compound  space group  system  theory  remark  [ρ(B) − ρ(0)]/ρ(0) (orbital, B ⊥ J, mean of three axes, Bλ = 100 T nm) [%]  [ρ(B) − ρ(0)]/ρ(0) (orbital, B ⊥ J, mean of three axes, Bλ = 1000 T nm) [%]  longitudinal orbital MR ratio [ρ(B) − ρ(0)]/ρ(0) at Bℓ = 100 T nm, three-axis mean [%]  longitudinal orbital MR ratio [ρ(B) − ρ(0)]/ρ(0) at Bℓ = 1000 T nm, three-axis mean [%]
Rh₃Te₂  #63  geometry optimized at the r²SCAN level, axis convention a < c < b  PBEsol + Boltzmann transport with a constant mean free path  not checked against measurements  2.8  50  1.4  20
Ni3ZnB2  C2/m  r2SCAN structure, axes b < c < a  PBEsol + Boltzmann transport with a constant mean free path  not checked against measurements  1.3  38  0.72  19
CaAg₂Ge₂  #139  r²SCAN geometry  r2SCAN+SOC + Boltzmann transport with a constant mean free path  not checked against measurements  0.65  22  0.29  12
CsCl-type ScCd  -  r²SCAN geometry  LAK + Boltzmann transport with a constant mean free path  not checked against measurements  0.84  20  0.18  2.9
L12 NbRu₃  #221  r²SCAN geometry  PBEsol + Boltzmann transport with a constant mean free path  not checked against measurements  1.0  21  0.53  7.4
CaIr2Ge2  I4/mmm  r2SCAN structure  PBEsol + Boltzmann transport with a constant mean free path  not checked against measurements  0.49  17  0.17  7.9
Cs₃Cu₈Se₆  #12  r2SCAN-relaxed structure, b < c < a  LAK + Boltzmann transport with a constant mean free path  not checked against measurements  2.8  64  2.7  50
Heusler Ni₂TiGa  #225  r²SCAN geometry  HSE06 + Boltzmann transport with a constant mean free path  not checked against measurements; the lattice has imaginary phonons at 295 K in one or more functionals  1.4  33  0.95  13
Y₄PtGa₁₂  #229  r²SCAN geometry  LAK + Boltzmann transport with a constant mean free path  not checked against measurements  8.3  220  5.2  33
K₃Au₅In  #74  geometry optimized at the r²SCAN level, axis convention a < c < b  HSE06 + Boltzmann transport with a constant mean free path  not checked against measurements  4.9  92  2.8  36
titanium tin carbide MAX phase  -  r²SCAN geometry  r2SCAN + Boltzmann transport with a constant mean free path  not checked against measurements  0.54  22  0.25  6.5
Zr₃In  #221  r²SCAN geometry  r2SCAN + Boltzmann transport with a constant mean free path  not checked against measurements  1.6  31  0.79  11
Li₂CdSn  #225  r²SCAN geometry  LAK + Boltzmann transport with a constant mean free path  not checked against measurements; the lattice has imaginary phonons at 295 K in one or more functionals  1.6  38  1.2  15
bcc sodium  -  r²SCAN geometry  LAK + Boltzmann transport with a constant mean free path  not checked against measurements  0.00  0.001  0.00  0.00
TaRuB  #51  r2SCAN-relaxed structure, b < c < a  LAK + Boltzmann transport with a constant mean free path  not checked against measurements  2.1  56  0.86  12
YCd₃  #225  r²SCAN geometry  LAK + Boltzmann transport with a constant mean free path  not checked against measurements  0.30  12  0.37  13
Pt₅CdP  #123  r²SCAN geometry  LAK + Boltzmann transport with a constant mean free path  not checked against measurements  1.6  35  0.54  13
La₂MgNi₂  #127  r²SCAN geometry  r2SCAN+SOC + Boltzmann transport with a constant mean free path  not checked against measurements  2.3  53  1.1  21
CsRu₂As₂  #139  r²SCAN geometry  LAK + Boltzmann transport with a constant mean free path  not checked against measurements  1.4  29  0.16  2.1
TiRuP  #189  r²SCAN geometry  r2SCAN+SOC + Boltzmann transport with a constant mean free path  not checked against measurements  2.3  54  0.99  23
L12 NbRh₃  -  r²SCAN geometry  HSE06 + Boltzmann transport with a constant mean free path  not checked against measurements  0.28  21  0.019  0.35
V₂Al₅Ge₅  #63  geometry optimized at the r²SCAN level, axis convention a < c < b  LAK + Boltzmann transport with a constant mean free path  not checked against measurements  2.3  56  0.67  12
enargite-type Cu₃SbS₄  -  r²SCAN geometry, cell setting with c < b < a  r2SCAN + Boltzmann transport with a constant mean free path  not checked against measurements; its Fermi surface is small, so slight doping could change this greatly; it has a gap, or nearly one, in some functional, so may be no metal  5.5  220  0.42  1.8
Sc₃PbC  #221  r²SCAN geometry  HSE06 + Boltzmann transport with a constant mean free path  not checked against measurements  0.25  12  0.052  1.3
YAu₃  #59  geometry optimized at the r²SCAN level, axis convention a < c < b  HSE06 + Boltzmann transport with a constant mean free path  not checked against measurements  2.6  66  1.1  16
LiPtAl2  Fm-3m  r2SCAN structure  r2SCAN+SOC + Boltzmann transport with a constant mean free path  not checked against measurements  0.35  17  0.27  10
cubic nickel diarsenide  -  r²SCAN geometry  PBEsol + Boltzmann transport with a constant mean free path  not checked against measurements  2.6  110  0.56  7.1
half-Heusler LiInSn  -  r²SCAN geometry  PBEsol + Boltzmann transport with a constant mean free path  not checked against measurements  4.9  200  4.3  110
ZrPd  Cmcm  r2SCAN structure, axes a < c < b  HSE06 + Boltzmann transport with a constant mean free path  not checked against measurements; the lattice has imaginary phonons at 295 K in one or more functionals  0.99  32  0.52  15
B19 AuCd  Pmma  r2SCAN structure, axes b < a < c  LAK + Boltzmann transport with a constant mean free path  not checked against measurements  1.4  31  0.51  9.3
L12 TaRh₃  -  r²SCAN geometry  r2SCAN + Boltzmann transport with a constant mean free path  not checked against measurements  0.32  21  0.059  1.2
Ba5Ga5Pb  P-6m2  r2SCAN structure  LAK + Boltzmann transport with a constant mean free path  not checked against measurements  1.6  42  0.59  9.6